reaction Ru(tmm)(CO)3* → Ru(CH2C(CH)CH2)(CO)3* + H* on Ru(10-15) precovered with 2.4 tmm per nm², 1.69 nm² cell, tmm: trimethylenemethane | rev-vdW-DF2 (remark: this method missed its lab check on clean surfaces' barriers; a ligand is bound by another atom than usual; the barrier may be far too high, as the path may not begin at the reactant's lowest pose) | forward activation barrier from the adsorbed reactant: 0.80 eV
decomposition of surface-bound CH2CH to surface-bound CH2C and hydrogen adatom on Ir(100) | optB88-vdW//rev-vdW-DF2 (remark: the same calculation in rev-vdW-DF2 missed its lab check) | forward activation barrier from the adsorbed reactant: 0.80 eV
the reaction MoOF4* → MoOF3* + F* on Mo(110) precovered with 10.7 H per nm², 1.12 nm² cell | optB88-vdW//rev-vdW-DF2 (remark: the same calculation in rev-vdW-DF2 missed its lab check on clean surfaces' barriers; the saddle is mainly another motion than the bond's breaking) | forward activation barrier from the adsorbed reactant: 0.38 eV | apparent activation energy relative to the gas-phase reactant: -2.63 eV | ΔE_a,app (covered − clean), with gas-phase reference states: 0.90 eV
decomposition of surface-bound CH2CHCH(CH2)O to surface-bound CH2CHCHCH2 and oxygen adatom on Rh(100) | RPBE//rev-vdW-DF2 | forward activation barrier from the adsorbed reactant: 0.65 eV